When C on N's site with added H near the interface of SiO2 on the polar faces of GaN (interface 1 (SiO<sub>2</sub> on Ga-polar GaN(0001)), 3.9 Å into the GaN) is calculated with HISS (remark: one site in one model; shallow levels aren't counted), the lowest-energy charge state with the Fermi level at the GaN valence band edge is 1 e and the stable charge state at the CBM of GaN is 0.00 e.